Simulation summary

crystal & space group & theory & ΔHf [eV atom⁻¹] \\
\hline
ScPdZn & Cmcm & r2SCAN & -0.75 \\
monoclinic ordered PbS0.8Se0.2 & C2/m & PET-OMat-S (machine-learned potential) & -0.55 \\
orthorhombic AuPtTi2 & Cmmm & OFR2 & -0.64 \\
orthorhombic Rh3Ca2 & Immm & PET-OMat-S (machine-learned potential) & -0.32 \\